Calculated properties

With transition-state theory on optB88-vdW//r2SCAN+rVV10, we obtain for the reaction Mo(PhEt)(PhEt·H)* + H2 → MoH(PhEt)(PhEt·H)* + H* (with that H on an atom that held the fragment) on amorphous SiO2 with 4.1 OH per nm², carrying the product of O-H* + Mo(PhEt)2 → O-Mo(PhEt)(PhEt·H)* (1.45 nm² cell, gas at 10 Pa) (remark: not checked against measurements; a lower path may exist; a product has no bond to the surface, and might desorb; a structure isn't fully relaxed; one patch of a glass that a learned potential made; other bonds change too; the precursor's own reaction is doubtful; the saddle covers only part of the step; the slab has a lower form) a log10 of the reverse rate constant in s⁻¹ at 250 °C of 5.6.
With transition-state theory on rev-vdW-DF2//r2SCAN+rVV10, we obtain for the reaction Hf(NMe2)4 → C8H23HfN4* + H* (by C-H scission; Hf(NMe2)4 = tetrakis(dimethylamido)hafnium) at a full inhibitor layer of chlorotrimethylsilane (bound by SiMe3Cl → SiC3H8Cl* + ½ H2; 1.9 per nm²) on Ru (0001), bare (1.57 nm² cell, gas at 10 Pa) (remark: not checked against measurements; an unconfirmed saddle; other bonds change too; the inhibitors move aside, over an unknown barrier; with estimated vibrations) a log10 of the reverse rate constant in s⁻¹ at 250 °C of 6.9 and a log10 of the reaction probability at 250 °C of 0.0.
With transition-state theory on optB88-vdW//r2SCAN+rVV10, we obtain for the reaction N-H* + HfCpCl3 → N-Hf(C5H5)Cl2* + HCl (HfCpCl3 = trichloro(cyclopentadienyl)hafnium) on amorphous Si3N4 with 4.3 NH2 and 4.3 NH per nm² (1.16 nm² cell, gas at 10 Pa) (remark: r2SCAN+rVV10 missed its lab check on sticking probabilities; its edge-sharing tetrahedra may be unusually reactive; one patch of a glass that a learned potential made; the adsorbed by-product has given its proton to another atom; the slab has a lower form) a log10 of the reverse rate constant in s⁻¹ at 250 °C of 11.1.
With transition-state theory on rev-vdW-DF2//r2SCAN+rVV10, we obtain for the reaction C2F3O* → CF3* + CO* at a full inhibitor layer of CF3COOH (bound by CF3COOH → C2OF3* + O* + ½ H2; 3.4 per nm²) on bare W(110) (1.48 nm² cell) (remark: r2SCAN+rVV10 missed its lab check on layers' densities and losses; the products may lie far above their lowest places) a log10 of the reverse rate constant in s⁻¹ at 250 °C of 7.2.
With transition-state theory on optB88-vdW//r2SCAN+rVV10, we obtain for the reaction Ru(dmbd)(CO)3 → Ru(dmbd)(CO)2* + CO (Ru(dmbd)(CO)3 = tricarbonyl(2,3-dimethylbutadiene)ruthenium) on amorphous MoO3 with 4.1 OH per nm² (a model of molybdenum's native oxide) (1.46 nm² cell, gas at 10 Pa) (remark: r2SCAN+rVV10 missed its lab check on sticking probabilities; an approximate top, which may be no true saddle; its electronic state is in doubt; one patch of a glass that a learned potential made) a log10 of the reverse rate constant in s⁻¹ at 250 °C of 9.1 and a log10 of the reaction probability at 250 °C of -4.7.
With transition-state theory on ωB97M-V//r2SCAN+rVV10, we obtain for the reaction O-H* + HfCp(NMe2)3 → O-Hf(C5H5)(NMe2)2* + HNMe2 (HfCp(NMe2)3 = (cyclopentadienyl)tris(dimethylamido)hafnium) at a full inhibitor layer of acetic acid (bound by AcOH + OH* → C2H3O2* + H2O; 6.7 per nm²), less one molecule per cell, on amorphous HfO2 with 6.7 OH/nm² (1.19 nm² cell, gas at 10 Pa) (remark: not checked against measurements; a surface atom is drawn up, over an unknown barrier; from a constrained structure, not a true saddle; one patch of a glass that a learned potential made; other bonds change too; the top may be a constrained point on the way into the layer; with estimated vibrations) a log10 of the reverse rate constant in s⁻¹ at 250 °C of -10.0.
With transition-state theory on r2SCAN+rVV10, we obtain for the reaction O-H* + GaCl3 → O-GaCl2* + HCl on amorphous Al2O3 with 7.2 OH/nm² (1.11 nm² cell, gas at 10 Pa) (remark: this method missed its lab check on sticking probabilities; one patch of a glass that a learned potential made; other bonds change too; the saddle covers only part of the step; the slab has a lower form; with estimated vibrations) a log10 of the reverse rate constant in s⁻¹ at 250 °C of 10.3 and a log10 of the reaction probability at 250 °C of 0.0.
Calculations on the reaction O-H* + MoOCl4 → O-MoOCl3* + HCl on amorphous Ta2O5 with 4.7 OH/nm² (1.27 nm² cell, gas at 10 Pa) with transition-state theory on rev-vdW-DF2//r2SCAN+rVV10 (remark: this method missed its lab check on sticking probabilities; a lower path may exist; a proton moves first, over the path's highest saddle; one patch of a glass that a learned potential made; other bonds change too; the slab has a lower form) yield a log10 of the reverse rate constant in s⁻¹ at 250 °C of 6.9 and a log10 of the reaction probability at 250 °C of 0.0.